α-cristobalite SiO$_2$(101) with a single-silanol density of 4.9 nm⁻², reaction Y-O-H* + SiCl4 → Y-O-SiCl3* + HCl (next cycle's ligand exchange; following O-H* + YCp3 → O-Y(C5H5)2* + CpH and then O-Y(C5H5)2* + H2O → O-Y(C5H5)(OH)* + CpH and then O-Y(C5H5)(OH)* + H2O → O-Y(OH)2* + CpH; the grafted Y is bonded to three O and one OH of the surface), in-plane supercell area of 1.63 nm²; RPBE//r2SCAN+rVV10 (remark: r2SCAN+rVV10 missed its lab check on barriers; a barrierless path may exist; a higher saddle may lie on the way; a surface group had already gained or lost an atom, unlike in the equation; the starting fragment isn't quite the equation's); ΔE‡ relative to the adsorbed reactants 0.42 eV; E(TS) − E(separated reactants) 0.47 eV; reverse E$_a$, largest rise from a local minimum to a saddle along the reverse path 1.18 eV; largest energy rise from any state to any later state along the reaction coordinate, including product desorption 0.47 eV